DFT (r2SCAN) run on (0001)-oriented hexagonal PdCu3Ga3 surface (P63/m, No. 176), t_film = 6.3 Å finished: near-Fermi-level density of states (DOS, window half-width ≈ 0.2 eV) = 0.448 states/eV per atom
DFT (r2SCAN) run on tetragonal CdAs2 (cadmium diarsenide) (I4122, No. 98), Bi incorporated on the As sublattice, 1 in every 16 substituted finished: computed maximum bandgap in the neighbourhood of the Fermi energy = 0.491 eV, computed E_gap (HOMO-LUMO) = 0.491 eV; vs experiment: undoped CdAs2 (tetragonal, I4122): band gap 1.0 eV
HSE12s run on Ta2VO6 (P-31m) finished: largest single-site spin moment (m_max) = 2.685 μB
hybrid DFT (HSE06) run on CdHg6Te7 (Cm) finished: computed E_gap (HOMO-LUMO) = 0.077 eV
HISS run on SnTeS4 (Pmn21), sheet, 3 layers (remark: doubtful) finished: CBM effective mass = 0.41 m_0
hybrid DFT (HSE06) run on (100)-oriented tetragonal Tl2HgSiSe4 surface (I-42m, No. 121), t_film = 11.9 Å finished: computed minimum direct band gap = 1.573 eV
DFT (PBEsol) run on tetragonal TiMn2Ga5 (I4/mmm, No. 139) finished: lowest q = 0 optical phonon frequency ν_opt (minus sign if imaginary) = 115.5 cm⁻¹
DFT (PBEsol) run on (10-10)-oriented rhombohedral RuCoNi2 surface (R-3m, No. 166), t_film = 4.4 Å finished: total magnetic moment per atom = 0.78 μB per atom
HSE06+D3(BJ) run on CdHgV2O6 (P1) finished: E_f = -1.83 eV per atom
DFT (PBEsol) run on hexagonal CuZnAs (P63mc, No. 186) finished: E_f = -0.02 eV per atom
hybrid DFT (HSE06) run on (100)-oriented orthorhombic Hf2Zr3Rh3 surface (Immm, No. 71), t_film = 6.8 Å (remark: doubtful: it includes the strain energy of another functional's geometry) finished: surface energy γ = 2.10 J/m^2
rVV10 run on trigonal ordered W0.75Mo0.25Se0.75Te1.25 (P3m1, No. 156), Pt incorporated on the W sublattice (next to 6 Se), 1 in every 9 substituted (remark: doubtful) finished: substitution energy = 2.07 eV
DFT (r2SCAN) run on orthorhombic La2Sc2O4SeS (Amm2, No. 38) finished: cell volume per atom = 17.7 Å³/atom
DFT (PBEsol) run on (11-20)-oriented rhombohedral B4PAs2Sb surface (R3m, No. 160), t_film = 3.4 Å finished: E_vac − E_VBM = 5.36 eV
DFT (PBEsol) run on rhombohedral MoAl5 (R-3c, No. 167), Fe incorporated on the Al sublattice (next to 9 Al and 3 Mo), Fe doping level: 3.33% finished: near-Fermi-level density of states (DOS, window half-width ≈ 0.4 eV) = 0.273 states/eV per atom, spin polarisation near the Fermi level = -15.73 %, total spin magnetic moment of the cell = 2.612 μB, largest single-site spin moment (m_max) = 2.108 μB
hybrid DFT (HSE06) run on MgIn2 (Cm), (010) surface, 5.0 Å film finished: work function Φ = 3.90 eV
PET-OMat-S (machine-learned potential) run on Si2CSn (P2/m) finished: incompressibility = 76 GPa
DFT (PBEsol) run on tetragonal Rh5Ni4 (I4/mmm, No. 139) finished: transverse sound velocity v_t of the polycrystalline aggregate = 3.239 km s⁻¹, θ_D^el = 466.9 K
r2SCAN+rVV10 run on orthorhombic thallium bromide, two-dimensional crystal, 1 layer thick finished: computed minimum direct band gap = 3.471 eV; vs experiment: bulk TlBr (Pm-3m): smallest direct gap 3.02 eV
DFT (r2SCAN) run on trigonal Sr3Al2MoO9 (P-3m1, No. 164), neutral Sr vacancy (site 2 of 2), 45-atom simulation cell, with respect to the elemental phases finished: ΔE_f = 8.91 eV
DFT (PBEsol) run on trigonal Sr3Bi2 (tristrontium dibismuthide) (P-3m1, No. 164), (11-20) face, t_film = 8.4 Å finished: E_vac − E_CBM = 3.23 eV
hybrid DFT (HSE06) run on (110)-oriented tetragonal La5Ag4Al surface (P4/mmm, No. 123), t_film = 10.6 Å finished: work function Φ = 2.84 eV
DFT (LDA) run on tetragonal Mg2LaPt2 (I4/mmm, No. 139), Au incorporated on the Pt sublattice, 1 in every 10 substituted finished: near-Fermi-level density of states (DOS, window half-width ≈ 0.4 eV) = 0.490 states/eV per atom
DFT (PBEsol) run on monoclinic Cu5Ge (C2/m, No. 12) finished: E_f = -0.02 eV per atom